First-principles data

helium–cadmium neutral-atom pair in isolation, lowest electronic state found, relative to the separated-atom limit by scalar-relativistic ωB97M-V (remark: not checked against measurements) -> pair interaction energy at an interatomic distance of 1.3 Å 6.929 eV, pair interaction energy at an interatomic distance of 1.4 Å 4.907 eV, pair interaction energy at an interatomic distance of 1.5 Å 3.547 eV, pair interaction energy at an interatomic distance of 1.6 Å 2.611 eV, pair interaction energy at an interatomic distance of 1.8 Å 1.471 eV, pair interaction energy at an interatomic distance of 2 Å 0.854 eV
titanium–lutetium neutral-atom pair in isolation, lowest electronic state found, relative to the separated-atom limit by scalar-relativistic MP2 (remark: not checked against measurements) -> pair interaction energy at an interatomic distance of 1.1 Å 76.38 eV, pair interaction energy at an interatomic distance of 1.2 Å 47.54 eV, pair interaction energy at an interatomic distance of 1.8 Å 1.726 eV, pair interaction energy at an interatomic distance of 2.2 Å -1.089 eV
manganese–tungsten neutral-atom pair in isolation, lowest electronic state found, relative to the separated-atom limit by scalar-relativistic CCSD(T) (remark: not checked against measurements) -> pair interaction energy at an interatomic distance of 0.4 Å 4576.9 eV, pair interaction energy at an interatomic distance of 0.45 Å 3180.4 eV, pair interaction energy at an interatomic distance of 0.5 Å 2272.8 eV, pair interaction energy at an interatomic distance of 0.6 Å 1226.0 eV, pair interaction energy at an interatomic distance of 0.7 Å 672.5 eV, pair interaction energy at an interatomic distance of 0.8 Å 371.9 eV
an isolated pair of neutral N and Co atoms, lowest electronic state found, relative to the separate atoms by scalar-relativistic ωB97M-V (remark: not checked against measurements) -> pair interaction energy at an interatomic distance of 0.4 Å 765.3 eV, pair interaction energy at an interatomic distance of 0.45 Å 548.3 eV, pair interaction energy at an interatomic distance of 0.5 Å 387.6 eV, pair interaction energy at an interatomic distance of 0.6 Å 194.7 eV, pair interaction energy at an interatomic distance of 0.7 Å 101.6 eV, pair interaction energy at an interatomic distance of 0.8 Å 54.93 eV